Calculated properties

V3WO8 [Immm] by r2SCAN meta-GGA => mean distance from W to its 6 nearest neighbours 1.931 Å